DFT results

| Compound | Space group | Case | Method | Result |
|---|---|---|---|---|
| Na2BiSbS3Te | Cm | 3 + 3 superlattice | GGA-PBE | mean distance from Bi to its 6 nearest neighbours 2.940 Å; mean distance from Sb to its 6 nearest neighbours 2.871 Å |
| Co2Pd2BiSbAs2 | Pmm2 | 2 + 2 superlattice | r²SCAN | mean distance from Bi to its 6 nearest neighbours 2.702 Å |